Calculations on an As-on-N substitution in β-Si$_3$N$_4$ (at the N site with 3 Si neighbors (average distance 1.73 Å), spin moment 0 μB in the +2 charge state and 1 μB in the +1 charge state) with HISS (remark: one charge is never the lowest (negative U); this method missed its lab check) yield a charge-state transition level (2+/+) referenced to the VBM of 2.13 eV and a charge-state transition level (2+/+) under the CBM of 4.49 eV.
With DD-RSH-CAM, we obtain for a Ru-on-Ga substitution in GaP (remark: less sure for a partly filled d or f shell) a charge-state transition level (+/0) referenced to the VBM of 0.79 eV, a charge-state transition level (+/0) under the CBM of 1.52 eV, a charge-state transition level (0/-) referenced to the VBM of 1.45 eV and a charge-state transition level (0/-) under the CBM of 0.86 eV.